First-principles data

PBE0-D3(BJ)/SMD//B3LYP-D4 with 12 explicit outer waters predicts that the complexation reaction [Ge(OH)₄] + H₂O₂ → [Ge(HO₂)(OH)₃(H₂O)] in water (ligand, in any protonation state: peroxide) (remark: not checked against measurements, and ωB97M-V/SMD's mean absolute error on binding constants is 1.8 log units) has a log_10 K (25 °C) of -3.4.
DD-PBE0 on HSE06 geometries gives the (Si_N + V_N) complex in β-Si₃N₄ (charge -3, spin 1/2, on the N site with 3 Si at a mean 1.74 Å and the N site with 3 Si at a mean 1.74 Å, about C1 symmetry, nucleus: Si with 3 N at 1.75 to 1.80 Å and 1 Si at 2.18 Å, 5.21 Å from the atom with the most spin) (remark: the isotropic part lacks core polarization) a Si-29 contact hyperfine constant of -48.3 MHz and an anisotropic ²⁹Si hyperfine constant b (A∥ = a + 2b) of -2.90 MHz.
r²SCAN+rVV10 predicts that a freestanding HfO₂ membrane with (112) faces and 12 cation layers, derived from the tetragonal P42/nmc polymorph (pristine surface, fixed symmetry, indexed using lattice parameters 3.6, 3.6 and 5.2 Å) (remark: the same calculation in HSE06 missed its lab check; keeps its phase only while its symmetry is held; the k-mesh can miss a band edge) has an IE from the bulk valence band edge (two-face mean) of 6.14 eV.
r²SCAN + Boltzmann transport with a constant mean free path gives NbIr3 [Pm-3m] (r2SCAN structure) (remark: this method missed its lab check; the bands' parts of the mean Hall coefficient nearly cancel, so unequal scattering could change even its sign) an initial slope dρ_H/dB of the ordinary Hall resistivity at 295 K (negative if electron-like) of 0.733 ×10⁻¹⁰ m³/C.